B20 nickel monosilicide, +1.2% [001] uniaxial strain; DFT-PBEsol; lowest zone-center optical phonon frequency (negative if imaginary): 105.7 1/cm
ZrPtPdIn in F-43m; DFT-PBEsol; lowest zone-center optical phonon frequency (negative if imaginary): 66.28 1/cm
As1 Cd1 Ga1 Te1 in R3m; DFT-HSE06; lowest zone-center optical phonon frequency (negative if imaginary): 40.62 1/cm
CsKWO2F4 in Cm; DFT-PBEsol; lowest zone-center optical phonon frequency (negative if imaginary): 38.50 1/cm; ε∞ (isotropic average): 2.552; mean long-wavelength refractive index: 1.597